DFT results

## Y2Sc3N5 (Immm, #71), (010) surface plane, 9.3 Å slab
r2SCAN results
ionization energy: 3.39 eV

## cubic Ag2O, (111) surface plane, 5.6 Å slab
HSE06 results
ionization energy: 6.07 eV

## t-ZrO2, (101) surface plane, 8.8 Å slab
PBEsol results
ionization energy: 6.81 eV

## MgV2O6 (C2/m, #12), (110) surface plane, 6.4 Å slab
LDA results
ionization energy: 7.75 eV

## MgCdZn2Te4 (Cm, #8), (010) surface plane, 8.8 Å slab
PBEsol results
ionization energy: 5.39 eV

## In2O3, film with its surfaces parallel to the (0001) planes, thickness ≈ 10 Å, Y substituted for the outermost In
HSE06@PBE results
ionization energy: 4.94 eV

## Ga2Al3As5 (Cm), (11-20) surface, 4.0 Å film
r2SCAN results
ionization energy: 5.75 eV

## thortveitite-type In2Si2O7, (110) surface plane, 15.4 Å slab
LDA results
ionization energy: 7.60 eV